DFT results

Q: What does DFT (PBEsol) give for monoclinic CuNi8Co4 (space group C2/m)?
A: The density of electronic states g(E) within roughly 0.4 eV on either side of the Fermi level is 1.207 states/eV per atom, the spin polarization near EF is -65.78 %, the polycrystalline shear modulus in the Voigt-Reuss-Hill approximation is 111.5 GPa, the E_VRH is 287.8 GPa, the highest spin magnetic moment among all atomic sites is 1.723 μB and the Poisson's ratio (Hill) is 0.290.

Q: What does hybrid DFT (HSE06) give for a neutral silver vacancy (V_Ag) (site 2 of 2) in monoclinic Ni3Ag3TeO8 (space group C2/m) (30-atom supercell)?
A: The density of electronic states g(E) within roughly 0.4 eV on either side of the Fermi level is 0.006 states/eV per atom, the M_tot per cell is 9 μB and the highest spin magnetic moment among all atomic sites is 1.717 μB.